Calculated properties

We ran PBE0-D3(BJ)//ωB97X-D3(BJ) on Rh(CH2CHCH2)3 + SiH2I2 → Rh(CH2CHCH2)2I + SiH2ICH2CHCH2 (gas-phase ligand exchange) (remark: not checked against measurements) and found that its reaction enthalpy at 298 K is -15.0 kJ/mol.